Computed values

We ran DFT (r2SCAN) on trigonal Sr2Mg12Sn7 in P-3, no. 147 and found that its calculated band gap with SOC is 0.00 eV.

When tetragonal YPt2Zn4 in P4_2/mnm, no. 136 is calculated with DFT (r2SCAN), the calculated band gap with SOC is 0.00 eV.

When RuIrSi2 in Cm is calculated with DFT (r2SCAN), the calculated band gap with SOC is 0.00 eV.

When orthorhombic YPt2Zn3 in Immm, no. 71 is calculated with DFT (r2SCAN), the calculated band gap with SOC is 0.00 eV.